Sc3Hf4N8 (scandium hafnium nitride) (space group C2/m)
functional: DFT (r2SCAN)
bulk modulus: 221 GPa

RbMnPaSe3 (rubidium manganese protactinium selenide) (space group Cmcm)
functional: r2SCAN+rVV10
sizes of spin moments (with spin-orbit coupling, Mn): 3.82 μB
sizes of spin moments (with spin-orbit coupling, Pa): 0.93 μB
net spin moment (with spin-orbit coupling): 3.07 μB per formula unit

intermetallic Ti2RuCu (space group P4/mmm)
functional: DFT (r2SCAN)
plasma frequency: 4.40 eV
rms Fermi velocity: 3.28 ×10⁵ m/s
resistivity times mean free path: 9.27 ×10⁻¹⁶ Ω m²
lowest plasma frequency: 4.22 eV
highest plasma frequency: 4.73 eV
resistivity times mean free path along best axis: 8.23 ×10⁻¹⁶ Ω m²

SrFeBP2O8(OH)2 (space group C2/c)
functional: r2SCAN+U
quadrupole coupling size (B): 0.439 MHz
highest NQR line (B): 0.251 MHz
field gradient Vzz (P): 3.62 ×10²¹ V/m²
field gradient's asymmetry (P): 0.94

Ni3OF5 (space group Pmn21)
functional: r2SCAN+U
elastic constant (C44): 101 GPa
elastic constant (C55): 47.8 GPa
elastic constant (C66): 47.9 GPa

NaSrIrH6 (sodium strontium iridium hydride) (space group F-43m)
functional: DFT (r2SCAN)
field gradient Vzz (Na): 0.00 ×10²¹ V/m²
field gradient Vzz (Sr): 0.00 ×10²¹ V/m²
field gradient Vzz (Ir): 0.00 ×10²¹ V/m²
field gradient Vzz (H): 1.17 ×10²¹ V/m²
field gradient's asymmetry (H): 0.17
quadrupole coupling size (H): 0.081 MHz

intermetallic CaPdBi2 (space group Cmcm)
functional: r2SCAN+rVV10
remark: metallic, and in good metals electrons carry most of the heat
bulk over shear modulus: 4.26
longitudinal sound speed: 3.07 km/s
transverse sound speed: 1.30 km/s
mean sound speed: 1.47 km/s
Debye temperature: 148 K
minimum lattice thermal conductivity: 0.36 W/(m K)

CsMnPuCl6 (cesium manganese plutonium chloride) (space group P312)
functional: hybrid DFT (HSE06)
sizes of the largest moments within atomic spheres (Pu): 4.71 μB
sizes of the largest moments within atomic spheres (Mn): 4.50 μB